Computed values

DFT (PBEsol) gives a neutral Cu interstitial in LaY2Cu2Al7 (C2/m) (36-atom cell) a density of states within about 0.4 eV of the Fermi level of 0.387 states/eV per atom.